Calculated properties

intermetallic AlAg5Zn2 (#139)
functional: PET-OMAD-S (machine-learned potential)
lowest optical phonon at the zone centre (negative if imaginary): -38.55 cm⁻¹